Task: estimate the HSE06-D3(BJ)//r2SCAN+rVV10 result for the reaction Ga* + 3 F* + 2 HCOOH(g) → Ga vacancy + GaF(HCOO)2(g) + 2 HF(g) at a top Ga atom (originally bonded to 5 F) on amorphous GaF3 (1.39 nm² cell) (remark: r2SCAN+rVV10 missed its lab check on which materials etch; one site of one small amorphous model).
Answer: overall reaction energy per atom removed 2.25 eV